Computed values

Formula  System  Method  Remark  Site-to-site spread (1σ) of the (+1/0) transition level above the valence band maximum [eV]
melt-quenched amorphous InGaZnO₄  Ni_Zn defect  HSE06  this method failed its lab check; a learned potential made the glass  0.36